Q: What does r2SCAN meta-GGA give for the arsenic-fluorine pair (As_Si–F_O) in low quartz (silica)?
A: The metastable charge-state transition level (+1/+2) referenced to the VBM is 0.81 eV, the metastable charge-state transition level (0/+1) referenced to the VBM is 0.97 eV, the metastable charge-state transition level (−1/0) referenced to the VBM is 6.54 eV and the metastable charge-state transition level (−2/−1) referenced to the VBM is 5.60 eV.

Q: What does r2SCAN meta-GGA give for the calcium-lanthanum pair (Ca_Zr–La_Zr) in baddeleyite (zirconia) (remark: the host may rearrange around Ca_Zr–La_Zr(-1))?
A: The metastable charge-state transition level (−2/−1) referenced to the VBM is 1.20 eV.

Q: What does HSE06 hybrid DFT give for the tungsten-yttrium pair (W_Hf–Y_Hf) in monoclinic HZO (Pc) (ordered mixed crystal)?
A: The metastable charge-state transition level (−3/−2) referenced to the VBM is 5.17 eV and the metastable charge-state transition level (−3/−2) under the CBM is 0.42 eV.

Task: estimate the HSE06 hybrid DFT result for the oxygen-selenium pair (O_As–Se_As) in cubic gallium arsenide (remark: the host may rearrange around O_As–Se_As(0)).
Answer: metastable charge-state transition level (0/+1) referenced to the VBM 0.14 eV and metastable charge-state transition level (0/+1) under the CBM 1.21 eV

Q: What does HSE06 hybrid DFT give for the carbon-gallium pair (C_Al–Ga_Al) in α-alumina?
A: The metastable charge-state transition level (0/+1) referenced to the VBM is 4.78 eV, the metastable charge-state transition level (0/+1) under the CBM is 3.33 eV, the metastable charge-state transition level (−3/−2) referenced to the VBM is 5.83 eV and the metastable charge-state transition level (−3/−2) under the CBM is 2.27 eV.

Q: What does HSE06 hybrid DFT give for the gallium-indium pair (Ga_Cd–In_Cd) in sphalerite-type cadmium telluride?
A: The metastable charge-state transition level (+1/+2) referenced to the VBM is 1.38 eV, the metastable charge-state transition level (+1/+2) under the CBM is 0.13 eV, the metastable charge-state transition level (0/+1) referenced to the VBM is 1.32 eV and the metastable charge-state transition level (0/+1) under the CBM is 0.20 eV.

Task: estimate the r2SCAN meta-GGA result for the nitrogen-fluorine pair (N_O–Fᵢ) in baddeleyite-type hafnium oxide (remark: N_O–F_i can rearrange into a lower defect).
Answer: metastable charge-state transition level (−2/−1) referenced to the VBM 1.41 eV

Task: estimate the HSE06 hybrid DFT result for the phosphorus-vacancy pair (P_Ge–V_Ge) in α-quartz germanium dioxide (remark: P_Ge–v_Ge(-3) may not be converged; P_Ge–v_Ge can rearrange into a lower defect).
Answer: metastable charge-state transition level (−3/−2) referenced to the VBM 3.89 eV and metastable charge-state transition level (−3/−2) under the CBM 1.58 eV

Q: What does r2SCAN meta-GGA give for the aluminum-phosphorus pair (Al_Si–P_Si) in hafnon (hafnium silicate) (remark: Al_Si–P_Si(-4) has rearranged away from the named sites; some electrons of Al_Si–P_Si(-4) may be the host's own)?
A: The metastable charge-state transition level (−4/−3) referenced to the VBM is 5.24 eV.

Task: estimate the r2SCAN meta-GGA result for the fluorine-vacancy pair (F_O–V_N) in orthorhombic disilicon dinitride oxide (Cmc2₁) (remark: F_O–v_N can rearrange into a lower defect).
Answer: metastable charge-state transition level (+1/+2) referenced to the VBM 1.38 eV

Q: What does HSE06 hybrid DFT give for Li on Ga's site next to a vacancy of O in beta-Ga2O3 (C2/m)?
A: The metastable charge-state transition level (−2/−1) referenced to the VBM is 2.89 eV and the metastable charge-state transition level (−2/−1) under the CBM is 1.30 eV.

Q: What does HSE06 hybrid DFT give for Al on Si's site next to Si on N's site in β-Si3N4 (P63/m)?
A: The metastable charge-state transition level (+2/+3) referenced to the VBM is 0.21 eV, the metastable charge-state transition level (+2/+3) under the CBM is 5.57 eV, the metastable charge-state transition level (+1/+2) referenced to the VBM is 1.86 eV, the metastable charge-state transition level (+1/+2) under the CBM is 3.92 eV, the metastable charge-state transition level (0/+1) referenced to the VBM is 1.75 eV and the metastable charge-state transition level (0/+1) under the CBM is 4.02 eV.